Calculated properties

1. Sn2TiV5 (P-4m2), neutral vacancy on the tin sublattice, 32-atom cell, from the pure elements: GGA-PBEsol formation energy E_f 3.59 eV
2. Al4Cu2Rh (Cmmm), neutral copper on the rhodium site, 42-atom cell, from the pure elements: mBEEF (remark: doubtful: it includes the strain energy of another functional's geometry) formation energy E_f 2.25 eV
3. Cu8In3Sn (P3m1), neutral vacancy on the copper sublattice (site 3 of 4), 36-atom cell, from the pure elements: HSE06 hybrid DFT (remark: doubtful: it includes the strain energy of another functional's geometry) formation energy E_f 0.71 eV
4. AlSb2Ti5 (C2/c), neutral vacancy on the aluminum sublattice, 32-atom cell, from the pure elements: HSE06 hybrid DFT (remark: doubtful: it includes the strain energy of another functional's geometry) formation energy E_f 3.57 eV
5. Ca5Mg (P-62m), neutral Ca vacancy (next to 10 Ca and 2 Mg), 36-atom cell, Mg-rich: TPSS (remark: doubtful: it includes the strain energy of another functional's geometry) formation energy E_f 1.07 eV
6. Cd2S3SeZn2 (Fmm2), neutral sulfur self-interstitial, 32-atom cell, from the pure elements: PET-MAD-S 1.6 (machine-learned potential) formation energy E_f 1.40 eV
7. Cr2MnS4 (P-1), neutral manganese self-interstitial, 28-atom cell, from the pure elements: HSE06 hybrid DFT (remark: doubtful: it includes the strain energy of another functional's geometry) formation energy E_f 1.51 eV
8. AgCuZn2 (I-4m2), neutral vacancy on the zinc sublattice (site 2 of 2), 36-atom cell, from the pure elements: r2SCAN meta-GGA formation energy E_f 0.51 eV
9. Sb2Se4V (C2/m), neutral vacancy on the vanadium sublattice (site 2 of 2), 28-atom cell, from the pure elements: r2SCAN meta-GGA (remark: doubtful: it includes the strain energy of another functional's geometry) formation energy E_f 1.87 eV
10. CoFe5MnNi (Immm), neutral interstitial hydrogen, 32-atom cell, from the pure elements: r2SCAN+rVV10 (remark: doubtful: it includes the strain energy of another functional's geometry) formation energy E_f 0.34 eV
11. matlockite-type BaFI, neutral vacancy on the iodine sublattice, 24-atom cell, from the pure elements: vdW-DF2 (remark: doubtful: it includes the strain energy of another functional's geometry) formation energy E_f 4.92 eV
12. Au5Ag4 (I4/mmm), neutral Ag vacancy, 27-atom cell, Au-rich: TM (remark: doubtful: it includes the strain energy of another functional's geometry) formation energy E_f 1.09 eV
13. Zn4STe3 (R3m), neutral Zn vacancy (site 4 of 4), 32-atom cell, from the pure elements: r2SCAN meta-GGA (remark: doubtful) formation energy E_f 2.57 eV
14. Au5Ca4Si3 (Cm), neutral vacancy on the calcium sublattice (next to 7 Au, 4 Ca and 5 Si), 36-atom cell, from the pure elements: r2SCAN+SOC (remark: doubtful: it includes the strain energy of another functional's geometry) formation energy E_f 2.98 eV
15. InN6Sc2Y3 (P-3m1), neutral vacancy on the nitrogen sublattice (next to 3 Sc and 3 Y), 48-atom cell, from the pure elements: r2SCAN+D3(BJ)-ATM formation energy E_f 3.97 eV
16. Al7GaN8 (Amm2), neutral vacancy on the nitrogen sublattice (site 1 of 6), 48-atom cell, from the pure elements: r2SCAN+D3(BJ)-ATM formation energy E_f 5.02 eV
17. K4CdBi2 (R-3m), neutral Cd vacancy, 28-atom cell, from the pure elements: MACE-MPA-0 (machine-learned potential) formation energy E_f 0.55 eV
18. Cd2Pb4Se3Te3 (Cm), neutral vacancy on the lead sublattice (site 2 of 4), 36-atom cell, from the pure elements: HSE06 hybrid DFT (remark: doubtful: it includes the strain energy of another functional's geometry) formation energy E_f 1.79 eV
19. SiO2 (P1), neutral B interstitial, 24-atom cell, Si-rich: PBEsol+D3(BJ) (remark: doubtful: it includes the strain energy of another functional's geometry) formation energy E_f 3.64 eV
20. PdRh2Sb (I4/mmm), neutral vacancy on the antimony sublattice, 32-atom cell, from the pure elements: HSE06 hybrid DFT (remark: doubtful: it includes the strain energy of another functional's geometry) formation energy E_f 4.87 eV
21. Ga6Rh4Sr (P-6m2), neutral interstitial hydrogen, 33-atom cell, from the pure elements: MACE-MPA-0 (machine-learned potential) formation energy E_f -0.10 eV
22. IrMnSnTi (F-43m), neutral tin on the manganese site, 32-atom cell, from the pure elements: r2SCAN meta-GGA (remark: doubtful: the cells may be in different spin or electronic states, so their differences needn't come from the stated change) formation energy E_f 3.99 eV
23. MoP2Pd (P63/mmc), neutral palladium on the molybdenum site, 32-atom cell, from the pure elements: MS0 (remark: doubtful: it includes the strain energy of another functional's geometry) formation energy E_f 1.97 eV
24. La2HfRh4Ge3 (P-4m2), neutral Hf interstitial, 30-atom cell, from the pure elements: PET-MAD-S 1.6 (machine-learned potential) formation energy E_f 3.10 eV